- C10H6Cl2N2S2 (space group P-1, No. 2): r²SCAN computed band gap 2.79 eV
- MgNa2S3SeZr (space group C2/m, No. 12), C2/m ordering, 44% unlike pairs: HSE12s computed band gap 1.74 eV
- Hf2Zr4MnSn2 (space group Amm2): HISS computed band gap 0.00 eV
- BiCa2LaO6 (space group C2/m, No. 12): GW (G₀W₀@r2SCAN) computed band gap 3.28 eV